DFT results

Calculations on a surface O atom (bonded to 2 Hf, and to Hf of the adsorbate; 0.1 Å above the adsorbate-free surface's top heavy atom) beside intact adsorbed Hf(NMe2)4 on clean monoclinic HfO₂(-111) slab (coverage 0.76 per nm²) with r²SCAN+rVV10 yield a min. O-Hf bond distance of 2.06 angstrom, a longest O-Hf bond distance of 2.16 angstrom and an O–Hf bond length to the adsorbate of 2.17 angstrom.